PBEsol on r2SCAN geometries run on bare W(110), one impact of a neutral 5 eV Cl atom, incident along the normal, on a line that passes 0.87 Å from W at the top and 0.84 Å from W 2.1 Å below the top, slab at 0 K (remark: not checked against measurements; a longer run might end differently; one trajectory, not a mean) finished: residual energy change of the relaxed slab with the Cl and everything it emitted, at rest, versus the pristine slab and the isolated projectile = -4.45 eV
RPBE on r2SCAN geometries run on bare Mo(110) surface, one impact of a neutral 50 eV Ar atom, normal incidence, impact parameter 0.87 Å to a topmost Mo and 0.84 Å to a second Mo 2.1 Å below the top, T = 0 K (remark: not checked against measurements; one trajectory, not a mean) finished: E_final − E_initial (relaxed slab + outgoing species at rest vs. untouched slab + free projectile) = 2.79 eV